First-principles data

formula & symmetry & system & method & result \\
\hline
CdI2-type HfSe$_2$ & - & +0.5% uniaxial deformation along [0001] & r2SCAN+D3(BJ) & lowest optical phonon frequency at Γ (imaginary shown as negative) 105.9 1/cm; isotropic average of the lattice thermal conductivity tensor at 300 K 9.229 W/(m K); phonon thermal conductivity perpendicular to the c-axis at 300 K 12.78 W/(m K); κ$_{ph}$ ∥ c at 300 K 2.124 W/(m K); isotopically pure lattice thermal conductivity κ$_{pure}$ at 300 K, averaged over x, y and z 9.325 W/(m K) \\
MoZn$_2$Ga intermetallic & P4/mmm & - & HSE12s+SOC & lowest optical phonon frequency at Γ (imaginary shown as negative) 157.4 1/cm \\
Sc$_2$PBi & P6$_3$/mmc & (11$\bar{2}$0) plane strained biaxially by +1.5%, remaining dimensions unchanged & HSE & lowest optical phonon frequency at Γ (imaginary shown as negative) 56.77 1/cm \\
SnCd$_2$SSe$_2$ & P3m1 & fixed Cd$_2$ZnSSe$_2$ cell & MACE-MPA-0 (machine-learned potential) & lowest optical phonon frequency at Γ (imaginary shown as negative) -38.80 1/cm \\
ZrVS4 & Cm & - & HSE06+D3(BJ) & lowest optical phonon frequency at Γ (imaginary shown as negative) 88.99 1/cm \\
silver indium selenide (AgInSe$_2$) & R$\bar{3}$m & under biaxial strain of -1.5% in the (11$\bar{2}$0) plane & r²SCAN & lowest optical phonon frequency at Γ (imaginary shown as negative) 37.67 1/cm \\
scandium hafnium nitride (Sc$_2$HfN) & Immm & under biaxial strain of -2.4% in the (001) plane & GGA-PBEsol & lowest optical phonon frequency at Γ (imaginary shown as negative) 154.3 1/cm \\
Ti3Cu2 & I4/mmm & at 8 GPa & PET-OMAD-S (machine-learned potential) & lowest optical phonon frequency at Γ (imaginary shown as negative) 160.0 1/cm \\
V2In & I4/mmm & -2% biaxial strain in the (001) plane & r²SCAN & lowest optical phonon frequency at Γ (imaginary shown as negative) 166.4 1/cm \\
PdCuZn & I4mm & - & r²SCAN & lowest optical phonon frequency at Γ (imaginary shown as negative) 160.3 1/cm \\
full-Heusler SnPd$_2$Ti & - & - & GGA-PBEsol & lowest optical phonon frequency at Γ (imaginary shown as negative) 89.59 1/cm \\
magnesium zinc telluride (MgZn$_3$Te$_4$) & P$\bar{4}$3m & under biaxial strain of +1.5% in the (110) plane & r²SCAN & lowest optical phonon frequency at Γ (imaginary shown as negative) 57.08 1/cm; ⟨ε$_∞$⟩ 7.061; zero-frequency electronic refractive index (directional average) 2.657 \\
lead cadmium tin selenide (Pb$_2$CdSnSe$_4$) & R3m & +1.6% uniaxial deformation along [0001] & MACE-MPA-0 (machine-learned potential) & lowest optical phonon frequency at Γ (imaginary shown as negative) 35.70 1/cm \\
Heusler ZrAu2In & Fm-3m & - & HISS & lowest optical phonon frequency at Γ (imaginary shown as negative) 84.78 1/cm \\
SnIr$_3$Ti$_3$Li$_3$Si$_2$ & Imm2 & under biaxial strain of +1.5% in the (100) plane & r²SCAN & lowest optical phonon frequency at Γ (imaginary shown as negative) 98.89 1/cm \\
barium lanthanum tantalum oxide (Ba$_2$LaTaO$_6$) & R$\bar{3}$ & under biaxial strain of -2.4% in the (10$\bar{1}$0) plane & MACE-MPA-0 (machine-learned potential) & lowest optical phonon frequency at Γ (imaginary shown as negative) 72.69 1/cm \\
calcium hafnium tantalum antimonide (Ca$_2$HfTaSb$_4$) & P2/m & - & HSE & lowest optical phonon frequency at Γ (imaginary shown as negative) 40.56 1/cm \\
GaBP$_2$ & P3m1 & - & SOGGA11 & lowest optical phonon frequency at Γ (imaginary shown as negative) 40.15 1/cm \\
barium strontium germanide (BaSrGe) & F$\bar{4}$3m & fixed BaSrSi cell & GGA-PBEsol & lowest optical phonon frequency at Γ (imaginary shown as negative) 97.57 1/cm \\
indium oxide (In$_2$O$_3$) & R$\bar{3}$ & - & GGA-PBEsol & lowest optical phonon frequency at Γ (imaginary shown as negative) 107.7 1/cm \\
titanium niobium nitride (TiNb$_2$N) & P4/nmm & fixed HfNb$_2$N cell & PET-OMat-S (machine-learned potential) & lowest optical phonon frequency at Γ (imaginary shown as negative) 78.29 1/cm \\
barium calcium iridium germanide (BaCaIr$_2$Ge$_6$) & Amm2 & - & GGA-PBEsol & lowest optical phonon frequency at Γ (imaginary shown as negative) 77.18 1/cm \\
antiperovskite AuCa$_3$N & - & - & HSE12s & lowest optical phonon frequency at Γ (imaginary shown as negative) 72.31 1/cm \\
In2AlAs3 & P63mc & - & GGA-PBEsol & lowest optical phonon frequency at Γ (imaginary shown as negative) 28.84 1/cm; isotropic average of the lattice thermal conductivity tensor at 300 K 14.25 W/(m K); phonon thermal conductivity perpendicular to the c-axis at 300 K 16.13 W/(m K); κ$_{ph}$ ∥ c at 300 K 10.49 W/(m K); isotopically pure lattice thermal conductivity κ$_{pure}$ at 300 K, averaged over x, y and z 14.27 W/(m K) \\